Calculated properties

Calculations on W<sub>2</sub>TeO<sub>9</sub> [Imma] (Imma chemical order, 67% hetero-pairs) with DFT (LDA) yield a conduction-band effective mass of 0.50 m₀. With MACE-MPA-0 (machine-learned potential), we obtain for the Fe-Ru compound Fe<sub>7</sub>Ru [Im-3m] an average volume per atom of 12.2 Å3/atom. Calculations on Cd4SiS6 [Cc] (+3.6% shear strain between [010] and [100]) with DFT-PBEsol yield a conduction-band effective mass of 0.18 m₀. Calculations on alpha-BeCl2 [Ibam] (+3.6% biaxial strain in the (001) plane, other dimensions held) with r2SCAN+D3(BJ) yield a mean nearest-neighbor separation of 2.028 angstrom, a shortest center-to-vertex distance in the Cl coordination polyhedron of 2.028 angstrom and a maximum distance from Cl to its first-shell neighbors of 2.028 angstrom. With DFT-PBE, we obtain for titanium vanadium silicide (TiVSi<sub>4</sub>) [Amm2] a formation energy per atom of -0.41 eV per atom. With DFT (LDA), we obtain for NaNbSeS [P-6m2] a length of lattice vector a of 3.417 angstrom, a c lattice constant of 14.37 angstrom, a ρ of 5.186 g cm⁻³ and a mean nearest-neighbor separation of 2.591 angstrom. Calculations on cesium potassium fluoride (CsKF<sub>2</sub>) [R-3m] (lattice parameters set to CsAgF<sub>2</sub> values) with mBJ (remark: doubtful) yield a hole conductivity effective mass (directional harmonic mean) of 7.833 m₀. With DFT (LDA), we obtain for Zn<sub>6</sub>SeTe<sub>5</sub> [Cmmm] (remark: doubtful: it includes the strain energy of another functional's geometry) a formation energy per atom of -0.15 eV per atom. Calculations on SrCaHfTiO<sub>6</sub> [F-43m] (lattice parameters set to SrCaHfZrO<sub>6</sub> values) with DFT (r2SCAN) yield a conduction-band effective mass of 0.76 m₀. With DFT (LDA), we obtain for InGa<sub>3</sub>SeS<sub>3</sub> [P3m1] (under biaxial strain of +1.6% in the (0001) plane) an average volume per atom of 23.0 Å3/atom. Calculations on tungsten molybdenum sulfide (WMo<sub>3</sub>S<sub>8</sub>) [Pmm2] with DFT (LDA) yield a hole conductivity effective mass (directional harmonic mean) of 0.757 m₀. Calculations on the Mo-Fe-Ga compound MoFeGa [I4mm] (uniaxial [001] strain of +3.6%, laterally clamped) with DFT (r2SCAN) (remark: doubtful) yield a N(E) within ~0.2 eV of E<sub>F</sub> of 0.754 states/eV per atom and an average v<sub>F</sub> of 2.913 10⁵ m/s. Calculations on YAl2N3 [Cmc21] (+2% uniaxial strain along [010]) with SevenNet-0+D3(BJ) (machine-learned potential) yield an average volume per atom of 12.4 Å3/atom. Calculations on W2MoGeSi5 [Cm] (+3% biaxial strain in the (001) plane) with PET-OMAD-S (machine-learned potential) yield an elastic strain energy of 35.98 meV atom⁻¹ and a mean in-plane stress σ<sub>∥</sub> (positive = tensile) of 13.19 GPa. With DFT-PBEsol, we obtain for ScAlN2 [P4/mmm] (-1.6% biaxial strain in the (110) plane) (remark: without LO-TO splitting) a maximum zone-center phonon frequency (no LO-TO splitting) of 669 1/cm. With HSEsol, we obtain for Sc3Ga2AlN6 [Cm] (at 8 GPa) a computed band-gap energy of 3.16 eV. With DFT-PBE, we obtain for GaAl<sub>2</sub>PAs<sub>2</sub> [P3m1] (under biaxial strain of +0.75% in the (0001) plane) a computed band-gap energy of 1.01 eV. With GFN1-xTB (tight binding), we obtain for TaNb3S8 [P-6m2] a min. optical phonon freq. at Γ (imag. as negative) of -42.06 1/cm. With PET-MAD-S 1.6 (machine-learned potential), we obtain for Zr2Ti3N5 [R-3m] (+1% biaxial strain in the (0001) plane) an elastic strain energy of 2.550 meV atom⁻¹ and a mean in-plane stress σ<sub>∥</sub> (positive = tensile) of 3.808 GPa. Calculations on CdZn2O3 [P63mc] (on the lattice of MgZn2O3) with DFT-PBE yield a mean nearest-neighbor separation of 1.959 angstrom and a mean distance d<sub>avg</sub> of the 4 nearest atoms from the Cd site of 2.119 angstrom. Calculations on manganese gallium silicide (Mn<sub>2</sub>GaSi) [Pmn2<sub>1</sub>] (AFM, alternating (100) planes) with AM05 yield a magnetic moment per atom of 0.00 μB per atom. With DFT-PBEsol, we obtain for gallium aluminum nitride (GaAlN<sub>2</sub>) [P4/mmm] a formation energy per atom of -0.75 eV per atom. Calculations on TiGeO<sub>4</sub> [P-4m2] with GW (G₀W₀@PBE) yield a computed minimum direct band gap of 3.339 eV. Calculations on Pd<sub>4</sub>GeSi<sub>3</sub> [Pm] (uniaxial strain ε = -1% along [100]) with MACE-MPA-0 (machine-learned potential) yield an elastic strain energy of 0.745 meV atom⁻¹ and a uniaxial stress σ (positive in tension) of -1.589 GPa.